First-principles data

## monoclinic S1 Se2 Sn2 (Pm, #6)
rVV10 results
ρ_calc: 5.431 g/cm³
average distance from each atom to its closest neighbor: 2.779 angstrom
cell parameter a: 7.019 angstrom
lattice parameter b: 4.052 angstrom
c: 9.461 angstrom
lattice parameter β (conventional cell): 103.8 degrees

## monoclinic As3 In4 P1 (Cm, #8)
HSE06 results
theoretical band-gap energy: 0.63 eV

## orthorhombic B1 Ga3 In2 P6 (Pmm2, #25)
DD-PBE0+SOC results
theoretical band-gap energy: 0.93 eV

## hexagonal La2 Rb1 Se4 Tl1 (P6̄m2, #187)
r2SCAN results
εs: 14.3